First-principles data

tetragonal ordered BaHf₀.₅Zr₀.₂₅Ti₀.₂₅O₃ (space group I4mm), under uniaxial strain of -1% in the [100] direction by PBEsol (remark: doubtful) => hole eff. mass (directional harmonic avg.) 1.241 m0
PbCdO₂, free-standing 2D crystal, both in-plane lattice constants changed by +2% by rev-vdW-DF2 => hole eff. mass (directional harmonic avg.) 0.591 m0, strain-induced change in total energy 5.401 meV/atom, average in-plane stress σ_2D (+ tensile, − compressive) 1.107 N/m
orthorhombic SnGeSiN₄ (space group I2₁2₁2₁) by TASK (remark: doubtful) => hole eff. mass (directional harmonic avg.) 2.132 m0
cubic RbCsTeI₆ (space group F4̄3m), under uniaxial strain of +1.5% in the [001] direction by PBE (remark: doubtful) => hole eff. mass (directional harmonic avg.) 0.922 m0
monoclinic Al₂In₅N₇ (space group C2), ε_biax = +1.6% in the (001) plane by PBEsol => hole eff. mass (directional harmonic avg.) 0.170 m0, strain-induced change in total energy 4.632 meV/atom, mean in-plane stress σ_∥ (positive = tensile) 3.406 GPa
rhombohedral ordered MgGe₀.₅Si₀.₅O₃ (space group R3) by r2SCAN+D3(BJ) => hole eff. mass (directional harmonic avg.) 2.241 m0
trigonal Sn₂HfS₅Se (space group P3m1) by r2SCAN+D3(BJ) => hole eff. mass (directional harmonic avg.) 0.557 m0
monoclinic WSnO₅ (space group Cc), external pressure of 6 GPa by MS2 (remark: doubtful) => hole eff. mass (directional harmonic avg.) 7.151 m0
hexagonal ZnLiSb (space group P6₃mc), external pressure of 3 GPa by PBE+D3 (remark: doubtful: the gap is so narrow that the bands may be inverted) => hole eff. mass (directional harmonic avg.) 0.140 m0
orthorhombic AlGaInP₃ (space group Imm2), ε_biax = +3% in the (001) plane by revPBE => hole eff. mass (directional harmonic avg.) 0.236 m0, strain-induced change in total energy 13.23 meV/atom, mean in-plane stress σ_∥ (positive = tensile) 3.019 GPa
InB3O6 (space group C2) by PBE => hole eff. mass (directional harmonic avg.) 2.722 m0, Voigt–Reuss–Hill shear modulus 21.75 GPa, VRH-averaged elastic modulus E 60.40 GPa
rhombohedral FeBiO₃ (space group R3c) by TPSS => hole eff. mass (directional harmonic avg.) 2.968 m0, largest atomic spin magnetic moment 3.748 Bohr magnetons [experiment: ordered moment 3.8 μB (for Fe, approximate)]